{"compound": "amorphous HfO2 with 6.7 OH per nm²", "system": "C atom (in C4H10O3P; bonded to 2 H, C and P) of reacted BuPO3H2 (split into C4H10O3P (on Hf) and H (on O)), coverage 0.42 per nm²", "method": "HSE06 ΔSCF on r²SCAN+rVV10 geometries", "remark": "not checked against measurements; one small patch, and a learned potential made the glass; other products may be lower", "core-level C 1s binding-energy shift (relative to C bonded to 2 H, C and P in gaseous BuPO3H2) [eV]": -1.38}
{"compound": "nitrided SiO2 on the polar faces of 4H-SiC", "system": "C atom (bonded to 4 Si at 1.81 to 1.87 Å; 2.8 Å from the defect's centre; 1.5 Å into the 4H-SiC from the interface at the Si face (0001) of 4H-SiC) at interstitial H (charge -1; 0.7 Å into the amorphous SiO2 from the interface at the Si face (0001) of 4H-SiC) in a stack", "method": "r²SCAN ΔSCF on HSE06 geometries", "remark": "atoms' shifts narrowly missed their lab check; one small model of the interface", "C 1s chemical shift relative to the same atom in the absence of the defect [eV]": 0.32}
{"compound": "H_fcc/Ru(0001) at θ_H = 1", "system": "C atom (in C16H40N4Ta, which has no bond to the surface; bonded to N and 3 C) of reacted Ta(NtBu)(NEt2)3 (turned into C16H40N4Ta (with H from the slab, with no bond to the surface)), surface coverage 0.63 nm⁻²", "method": "PBEsol ΔSCF on r²SCAN+rVV10 geometries", "remark": "not checked against measurements; other products may be lower; the hole is probably overscreened in this small cell; a charge-transfer final state, so the main line may lie higher", "core-level C 1s binding-energy shift (relative to C bonded to N and 3 C in gaseous Ta(NtBu)(NEt2)3, after adding the adsorbate-free surface's work function) [eV]": 1.63}